DFT results

Within PBEsol on HSE06 geometries, the nitrogen-hydrogen pair (N_O–Hᵢ) in bixbyite In₂O₃ (space group No. 206) (charge +1, spin 1/2, about C1 symmetry, nucleus: In with 5 O at 2.14 to 2.32 Å and 1 N at 2.15 Å, 2.15 Å from the atom with the most spin) (remark: this charge is never the stable one; the isotropic part lacks core polarization) is found to have an isotropic hyperfine coupling constant a_iso for ¹¹⁵In of -194 MHz and a b(¹¹⁵In) (A∥ = a + 2b) of -1.91 MHz.